crystal  space group  system  method  remark  surface energy σ [J/m2]
Fe2MnAl  I4/mmm  (001) slab  r2SCAN meta-GGA  -  2.3
ZrV2N  P4/nmm  (001) slab  r2SCAN meta-GGA  -  1.5
anti-bixbyite Mg3As2  -  (110) slab  r2SCAN+rVV10  -  0.8
chalcopyrite BeGeP2  -  (001) slab  r2SCAN+rVV10  -  1.4
AgGaGe2Se6  Cc  (130) surface  r2SCAN+rVV10  -  0.4
Ta2Si  Fddd  (100) slab  r2SCAN meta-GGA  -  2.7
ScTe  P63/mmc  (10-10) slab  r2SCAN meta-GGA  -  0.6
HfCuGe  I4/mmm  (112) slab  r2SCAN meta-GGA  -  1.6
InSi6Te8  R-3  (10-14) surface  r2SCAN+rVV10  perhaps lowered by a distortion  0.3
chalcopyrite ZnGeSb2  I-42d  (110) surface  r2SCAN meta-GGA  -  0.6
ordered Ag2ZnGe0.125Si0.875Se4  I-4  (103) slab  r2SCAN meta-GGA  -  0.4
Ag2CdSnTe2Se2  P1  (100) slab  r2SCAN meta-GGA  -  0.3